A neutral N vacancy (site 3 of 4) in HfZr6N7 in C2/m (28-atom cell, from the pure elements) was studied in r²SCAN+D3(BJ), where its defect formation energy equals 3.71 eV.